r2SCAN+rVV10 run on pristine (100) surface of TiN, MoCl5 adsorbed on a full inhibitor layer of 1-hexyne (bound by BuCCH → C6H9* + ½ H2; 5.6 per nm²), less one molecule per cell,, 1.78 nm² periodic slab model (remark: the adsorbed precursor is ionized, so this holds only at about one per cell) finished: smallest separation between an Cl atom of the molecule and an H atom of an inhibitor = 2.76 Å, height of the precursor's Mo relative to the undisturbed layer's topmost non-H atom = 0.9 Å, net QTAIM (Bader) charge of the adsorbed species = -0.70 e
r2SCAN+rVV10 run on bare Cu(111), MoCl5 adsorbed on a full inhibitor layer of butylphosphonic acid (bound by BuPO3H2 → PC4H10O3* + ½ H2; 5.4 per nm²), 1.48 nm² cell (remark: the adsorbed precursor is ionized, so this holds only at about one per cell) finished: smallest separation between an Cl atom of the molecule and an H atom of an inhibitor = 2.63 Å, height of the precursor's Mo relative to the undisturbed layer's topmost non-H atom = 2.6 Å, net QTAIM (Bader) charge of the adsorbed species = -0.48 e